First-principles data

DFT (PBEsol) run on ordered Cd0.5Zn0.5Te (P3m1) finished: incompressibility = 45 GPa
DFT (PBEsol) run on SnSiC2 (P3m1), -2.25% biaxial strain in the (0001) plane finished: V/N = 12.6 Å³ per atom
DFT (PBEsol) run on t-ZrO2, uniaxial strain ε = +1.5% along [001] finished: softest optical mode frequency at q = 0 (negative if unstable) = 104.3 1/cm
PET-MAD-S 1.6 (machine-learned potential) run on ThGeSe (I4/mmm), on the lattice of ThGeTe finished: softest optical mode frequency at q = 0 (negative if unstable) = 11.94 1/cm